First-principles data

Q: What does r²SCAN give for gurimite (barium orthovanadate) (-1% uniaxial strain along [1-100])?
A: The strong-absorption onset (α = 10 μm⁻¹) is 4.353 eV, the power reflection coefficient at 589 nm is 12.94 %, the real part of the complex refractive index at 589 nm is 2.124, the extinction coefficient at 589 nm is 0.000, the real part of the complex refractive index at 193 nm is 2.151 and the extinction coefficient at 193 nm is 0.956.

Q: What does LDA give for Ca3CdO4 (Pmmm)?
A: The strong-absorption onset (α = 10 μm⁻¹) is 3.607 eV, the power reflection coefficient at 589 nm is 14.71 %, the real part of the complex refractive index at 589 nm is 2.245, the extinction coefficient at 589 nm is 0.000, the real part of the complex refractive index at 193 nm is 2.150 and the extinction coefficient at 193 nm is 0.948.

Q: What does GW (G₀W₀@HSE06) give for POCl₃ (Pmn2₁) (at 4.5 GPa)?
A: The strong-absorption onset (α = 10 μm⁻¹) is 8.581 eV, the power reflection coefficient at 589 nm is 6.293 %, the real part of the complex refractive index at 589 nm is 1.670, the extinction coefficient at 589 nm is 0.000, the real part of the complex refractive index at 193 nm is 1.819 and the extinction coefficient at 193 nm is 0.000.

Q: What does HSE give for Zn₂PN₃ (Cmce)?
A: The strong-absorption onset (α = 10 μm⁻¹) is 4.702 eV, the power reflection coefficient at 589 nm is 16.38 %, the real part of the complex refractive index at 589 nm is 2.360, the extinction coefficient at 589 nm is 0.000, the real part of the complex refractive index at 193 nm is 2.768 and the extinction coefficient at 193 nm is 0.869.

Q: What does r²SCAN give for silver aluminium oxide (Pna2₁) (+1% biaxial strain in the (001) plane, other dimensions held)?
A: The strong-absorption onset (α = 10 μm⁻¹) is 4.082 eV, the power reflection coefficient at 589 nm is 11.33 %, the real part of the complex refractive index at 589 nm is 2.007, the extinction coefficient at 589 nm is 0.107, the real part of the complex refractive index at 193 nm is 2.076 and the extinction coefficient at 193 nm is 0.551.

Q: What does HSE give for strontium metatantalate (P4/mmm) (+2% biaxial strain in the (001) plane)?
A: The strong-absorption onset (α = 10 μm⁻¹) is 4.681 eV, the power reflection coefficient at 589 nm is 12.30 %, the real part of the complex refractive index at 589 nm is 2.080, the extinction coefficient at 589 nm is 0.000, the real part of the complex refractive index at 193 nm is 2.247 and the extinction coefficient at 193 nm is 1.074.

Q: What does DD-r²SCANH give for tetrafluorogermane (I4̄3m)?
A: The strong-absorption onset (α = 10 μm⁻¹) is 13.13 eV, the power reflection coefficient at 589 nm is 1.601 %, the real part of the complex refractive index at 589 nm is 1.290, the extinction coefficient at 589 nm is 0.000, the real part of the complex refractive index at 193 nm is 1.315 and the extinction coefficient at 193 nm is 0.000.

Task: estimate the HSE result for potassium dititanate (C2/m).
Answer: strong-absorption onset (α = 10 μm⁻¹) 5.441 eV, power reflection coefficient at 589 nm 8.950 %, real part of the complex refractive index at 589 nm 1.854, extinction coefficient at 589 nm 0.000, real part of the complex refractive index at 193 nm 2.558 and extinction coefficient at 193 nm 0.489